PdLaSb (space group P6₃mc, #186)
functional: r2SCAN+rVV10
magnetic moment: 0.00 μB/atom

TaLi₃O₄ (space group I4̄3m, #217)
functional: r2SCAN
magnetic moment: 0.00 μB/atom

Zn₄Pd₄La₃ (space group Immm, #71)
functional: r2SCAN
magnetic moment: 0.00 μB/atom

Al₂Cu₂SeS₃ (space group C2, #5)
functional: r2SCAN+rVV10
magnetic moment: 0.00 μB/atom

δ-InNi (space group Pm3̄m, #221)
functional: r2SCAN+rVV10
magnetic moment: 0.00 μB/atom

Zr₄NaSe₅ (space group R3m, #160)
functional: r2SCAN
magnetic moment: 0.03 μB/atom

Pt₂KB₂H (space group P4/mmm, #123)
functional: r2SCAN
magnetic moment: 0.00 μB/atom

Pd2As3P (space group R-3)
functional: r2SCAN
magnetic moment: 0.00 μB/atom

NaLiO2 (space group P63/mmc)
functional: r2SCAN
magnetic moment: 0.00 μB/atom

Be₂IrBa (space group P6/mmm, #191)
functional: r2SCAN
magnetic moment: 0.00 μB/atom

Zn₃Ni₅Ge₂ (space group R3̄m, #166)
functional: r2SCAN
magnetic moment: 0.00 μB/atom

YBi3O4Cl4 (space group Pmm2)
functional: r2SCAN+D4
magnetic moment: 0.00 μB/atom

GaZnLa (space group P6₃mc, #186)
functional: r2SCAN
magnetic moment: 0.00 μB/atom

Sn₃CuOs₂Nb₃ (space group Cc, #9)
functional: r2SCAN
magnetic moment: 0.00 μB/atom

PtRhF5 (space group P2/c)
functional: r2SCAN
magnetic moment: 0.00 μB/atom

MgMo3S4 (space group P-1)
functional: r2SCAN+rVV10
magnetic moment: 0.00 μB/atom

AuYSi (space group P6₃mc, #186)
functional: PBE
magnetic moment: 0.00 μB/atom

Cu₂LaSi₂ (space group I4/mmm, #139)
functional: r2SCAN
magnetic moment: 0.00 μB/atom

normal spinel Al₂MgO₄
functional: PBEsol
magnetic moment: 0.00 μB/atom

Ti₃Pb₂Ba₂O₁₀ (space group C2, #5)
functional: r2SCAN+rVV10
magnetic moment: 0.00 μB/atom

CdHg₂BaS₄ (space group I222, #23)
functional: r2SCAN+rVV10
magnetic moment: 0.00 μB/atom

RaPdP (space group P-6m2)
functional: r2SCAN
magnetic moment: 0.00 μB/atom

Zr3Cu4Si6 (space group I4/mmm)
functional: r2SCAN
magnetic moment: 0.00 μB/atom

CsSbSe₂ (space group P2₁/c, #14)
functional: r2SCAN+rVV10
magnetic moment: 0.00 μB/atom

La₃Ca (space group Pm3̄m, #221)
functional: PBE
magnetic moment: 0.00 μB/atom

Pt₂Mg (space group Pnma, #62)
functional: r2SCAN
magnetic moment: 0.00 μB/atom

PX-phase TiPbO₃
functional: r2SCAN
magnetic moment: 0.00 μB/atom

Na7O2Br3 (space group I4/mmm)
functional: r2SCAN
magnetic moment: 0.00 μB/atom

U2SiAs (space group C2/m)
functional: r2SCAN
magnetic moment: 0.00 μB/atom

TiRh (space group P4/mmm)
functional: r2SCAN
remark: the magnetic order is undecided
magnetic moment: 0.00 μB/atom

β-ZrNCl
functional: r2SCAN+rVV10
magnetic moment: 0.00 μB/atom

GaNi₂Ca (space group Fm3̄m, #225)
functional: r2SCAN
magnetic moment: 0.20 μB/atom